Calculated properties

With r²SCAN+rVV10 and r²SCAN, we obtain for defect chalcopyrite magnesium gallium selenide a strongest infrared line of 278 cm-1, a strongest infrared line's intensity of 509 km/mol, a total infrared intensity of 1606 km/mol and a highest polar longitudinal frequency of 313 cm-1.